Within BEEF-vdW, ZrNbSn<sub>2</sub>Te<sub>7</sub>Se (space group Pm) (remark: doubtful: it includes the strain energy of another functional's geometry) is found to have an E<sub>f</sub> of -0.38 eV per atom. The (100) surface of K<sub>2</sub>HgGeSe<sub>4</sub> (space group I-42m) (15.9 Å thick) was studied in HISS, where its CBM depth below vacuum equals 3.48 eV. Mg replacing Sc (Mg<sub>Sc</sub>) (site 2 of 2) in Sc<sub>2</sub>PbZrO<sub>6</sub> (space group R3) (1/8 substitution) was studied in r2SCAN+rVV10 (remark: doubtful: the moment doesn't fit the electron count, so bands are partly filled on this k-mesh), where its total spin moment m<sub>s</sub> of the cell equals 0.520 μB and its largest local magnetic moment (spin contribution) equals 0.037 μB. Within MACE-MPA-0 (machine-learned potential), BeCdHgS3 (space group P3m1) is found to have a C44 of 14.70 GPa, a Poisson's ratio (Voigt–Reuss–Hill average) of 0.363, a polycrystalline longitudinal elastic wave velocity v<sub>l</sub> of 3.949 km/s, an isotropic aggregate V<sub>S</sub> of 1.832 km/s and a Debye temperature Θ<sub>D</sub> from the average sound velocity of 218.2 K. Ba substituting for Ca (12-fold site) in Ca3Au2Zn2Sb4 (space group P-3m1) (1 in 9) was studied in r2SCAN meta-GGA, where its lattice parameter a equals 4.603 angstrom, its cell parameter along the c axis equals 15.75 angstrom, its mean distance between the dopant and its 12 nearest neighbours equals 3.517 angstrom and its lattice volume change on a per-atom basis equals 1.984 %. Hf replacing Ta (Hf<sub>Ta</sub>) in TaCo<sub>7</sub> (space group Fm-3m) (1/4 substitution) was studied in PBEsol+DMFT, where its largest local d moment surviving at long times in the paramagnet equals 0.768 μB and its largest unscreened (instantaneous) d-shell local moment equals 1.650 μB. BaAgGa3 (space group I4mm) was studied in PET-OMat-S (machine-learned potential), where its wavenumber of the lowest-lying optical phonon at the Brillouin zone centre (negative if imaginary) equals 59.04 cm^-1. Cd replacing Zn (Cd<sub>Zn</sub>) in FeZn<sub>2</sub>Al<sub>6</sub> (space group P31m) (1/12 substitution) was studied in r2SCAN meta-GGA, where its substitutional energy equals 0.74 eV. Within DFT-LDA, AuPS<sub>2</sub> (space group Pm) is found to have a cell volume per atom of 20.5 Å³/atom. The (100) surface of Pb<sub>3</sub>SnSe<sub>4</sub> (space group I4/mmm) (12.1 Å thick) was studied in BEEF-vdW, where its IP equals 4.43 eV. Ta<sub>2</sub>GeO<sub>6</sub> (space group Cc) was studied in DD-PBE0, where its computed largest energy gap near the Fermi level equals 3.656 eV and its computed HOMO-LUMO gap equals 3.656 eV. A neutral Li interstitial defect (Li<sub>i</sub>) in Ga<sub>2</sub>AlB<sub>5</sub>N<sub>8</sub> (space group Pm) (32-atom host supercell, chemical potentials taken from the elemental phases) was studied in PET-OMat-S (machine-learned potential), where its defect formation enthalpy ΔH<sub>f</sub> equals 1.51 eV. Within PBEsol+SOC, TiVO<sub>4</sub> (space group P2<sub>1</sub>/m) is found to have a largest local magnetic moment (spin contribution) of 0.929 μB and a maximum on-site orbital magnetic moment (absolute value) of 0.019 μB. In replacing Ti (In<sub>Ti</sub>) (site 2 of 2) in AgCrTiS<sub>4</sub> (space group P2) (1/4 substitution) was studied in PBEsol+DMFT, where its largest local d moment surviving at long times in the paramagnet equals 3.062 μB and its largest unscreened (instantaneous) d-shell local moment equals 3.301 μB. Zr<sub>2</sub>WVC<sub>4</sub> (space group R3m) was studied in r2SCAN+SOC (remark: doubtful: it includes the strain energy of another functional's geometry), where its E<sub>f</sub> equals -0.58 eV per atom. Within MS-PBEl, Au<sub>2</sub>Ag<sub>3</sub> (space group Fdd2) (remark: doubtful: it includes the strain energy of another functional's geometry) is found to have an E<sub>f</sub> of -0.01 eV per atom. A (100) film of Rb2NiSb2 (about 7 Å thick (on the ordered crystal's own axes), with Bi for the outermost Sb) was studied in HSE12, where its IP equals 3.07 eV. Within HSE06 hybrid DFT, the (100) surface of Fr2AsOF5 (space group I4mm) (12.7 Å film) is found to have an average distance from each atom to its closest neighbor of 2.075 angstrom, a slab thickness between the outermost nuclei of 11.84 angstrom and a shortest interatomic distance of 1.654 angstrom. Within r2SCAN meta-GGA, Sb replacing Ge (Sb<sub>Ge</sub>) (4-fold site) in Ba<sub>2</sub>Au<sub>4</sub>ZnGe<sub>3</sub> (space group P-4m2) (with 16.7% antimony) is found to have a DOS within ~0.4 eV of E<sub>F</sub> of 0.432 states/eV per atom. The (100) surface of ordered In<sub>0.5</sub>Ga<sub>0.5</sub>As (space group P-4m2) (10.4 Å thick) was studied in HSE06 hybrid DFT, where its CBM depth below vacuum equals 3.89 eV. Within HSE06 hybrid DFT, the (10-11) surface of Ag<sub>4</sub>In (space group R-3m) (5.1 Å thick) (remark: doubtful: it includes the strain energy of another functional's geometry) is found to have a γ<sub>surf</sub> of 0.67 J m-2. Within r2SCAN meta-GGA, the (001) surface of RbTiSe<sub>2</sub> (space group C2/c) (8.3 Å thick) is found to have a γ<sub>surf</sub> of 0.62 J m-2. Sc replacing Ca (Sc<sub>Ca</sub>) in Ca<sub>4</sub>GeP (space group P4/mmm) (1/16 substitution) was studied in DFT-LDA (remark: doubtful: it includes the strain energy of another functional's geometry), where its substitutional energy equals 0.55 eV. Ti<sub>3</sub>MoRh<sub>2</sub> (space group P4/mmm) was studied in DFT (PBEsol), where its compression modulus equals 201 GPa.